Simulation summary

| crystal | symmetry | theory | real part ε_1 of the complex permittivity for 633 nm light | absorptive part ε_2 of the complex permittivity for 633 nm light |
|---|---|---|---|---|
| Ni1 Sn1 Tm1 | #62 | r2SCAN | 1.8 | 16 |
| Au1 Hf1 N1 | #166 | r2SCAN | 20 | 25 |
| Ga5Bi | Cmmm | r2SCAN | -40 | 25 |
| Ga5 La1 Rh2 | #71 | r2SCAN | -3.0 | 18 |
| Al8 Ni3 Zn2 | #65 | r2SCAN | 3.6 | 18 |
| Sc2MgPt9 | P4/mmm | r2SCAN | 12 | 26 |
| B6 Nb4 Ti1 | #65 | r2SCAN | 1.5 | 20 |
| Mg2HfZn6 | Immm | r2SCAN | -14 | 23 |